LAK on r2SCAN geometries gives an O atom (neighbours Ga at 1.86 Å (which has 4 O), Ga at 1.88 Å (4 O), Ga at 2.01 Å (4 O); 2.49 Å from the defect) at an O vacancy (charge +1; the missing O was bonded to 3 Ga; nearest metals Ga at 1.8 Å, Ga at 1.9 Å, Ga at 2.7 Å, Ga at 3.4 Å and Zn at 3.4 Å) in amorphous Ga-Zn-O with Ga:Zn = 2:1 (remark: not checked against measurements; a learned potential made the glass; this form is never the stable one in HSE06) a ¹⁷O isotropic hyperfine coupling constant of -67.6 MHz, a smallest-magnitude ¹⁷O A-tensor principal component of -60.8 MHz, a principal ¹⁷O HFCC (middle in magnitude) of -61.1 MHz and a largest-magnitude ¹⁷O A-tensor principal component of -80.8 MHz. HSE06 at r2SCAN's lattice predicts that N on O's site in alpha-quartz SiO2 (P3221) (charge 0, C1 symmetry, atom: the defect's N, with 2 Si as neighbours) has an Einstein frequency along the stiffest axis (all other atoms fixed) of 981 cm-1. ωB97M-V//ωB97X-D3(BJ) predicts that the gas-phase ion-pair formation e⁻ + MoCl2(NCMe)2 → MoCl2(NCMe)⁻ + MeCN⁺ + e⁻ (NCMe: acetonitrile) (remark: not checked against measurements; a ground state's spin is unsure) has a thermochemical reaction threshold ΔE(0 K) of 10.85 eV. HSE06 on r2SCAN+rVV10 geometries gives polar orthorhombic (Pca21) ZrO2 with Al on 6.25% of the cation sites and compensating vacancies on 1.56% of the O sites ((001) film at -2% biaxial strain, one quasi-random Zr30Al2O63 cell, lowest unconstrained path found for polarization reversal in 32 formula units) (remark: not checked against measurements) a transition-state energy for polarization switching, relative to the initial polar state of 32.1 meV per formula unit. LAK + Landauer transport gives the Σ3 (112) symmetric tilt grain boundary about the [1-10] axis in CsCl-type RuAl, with Ni substituting for Ru (4.59 at/nm² of solute) (remark: the same calculation in r2SCAN missed its lab check on pure metals' clean boundaries; the solute hardly binds there; the solute's site lies off the boundary plane; the solute changed the boundary's structure; may not be converged) an excess specific resistance relative to the clean boundary of 0.449 fΩ m², a Sharvin-corrected specific resistance of 1.15 fΩ m², an average probability of electron reflection of 61.0 % and an areal Landauer conductance of 0.5325 ×10¹⁵ S/m². r2SCAN on HSE06 geometries predicts that a Zn–N defect pair (ZnGa–NO) in monoclinic InGaZnO$_4$ (No. 10) (Ga and Zn ordered in rows, charge +1, spin 1/2, on the O site with 2 Ga and 2 Zn at a mean 1.99 Å, about Cs symmetry, nucleus: O with 1 Ga at 1.88 Å and 3 Zn at 1.96 to 2.20 Å, 3.25 Å from the atom with the most spin, mean of 2 alike) (remark: this charge is never the stable one; in a test radical the isotropic part was over 25% off the all-electron value) has a ¹⁷O isotropic hyperfine coupling constant of -4.45 MHz and a ¹⁷O anisotropic HFCC A$_{aniso}$ (A∥ = A$_{iso}$ + 2A_aniso) of -2.05 MHz. r2SCAN+rVV10 predicts that the reaction Zr(NMe2)4 → C8H23N4Zr* + H* (by C-H scission, on the surface's metal atoms; Zr(NMe2)4 = tetrakis(dimethylamido)zirconium) on bare (100) face of TiN (A = 1.16 nm² per cell) (remark: crowded by its periodic images) has a d$_{TS}$(C–H) of the bond cleaved in the reaction of 1.53 Å, a lower bound on the magnitude of the imaginary vibrational frequency at the transition state of 1152 cm-1 and a ZPE(TS) − ZPE(separated reactants) of -0.04 eV. DFT-LDA predicts that rutile TiO2 with 1 Sc for Ti and 1 interstitial H in 8 formula units (lowest arrangement found, stress-free, space group P1, the ideal rutile cell's axes a ≤ b) (remark: not checked against measurements) has a lattice parameter along the a axis of 4.504 Å, a unit cell parameter b of 4.662 Å, a unit cell parameter c of 2.959 Å, a volume per formula unit of 31.06 Å³ and a largest deviation of α, β or γ from 90° of 1.3 degrees.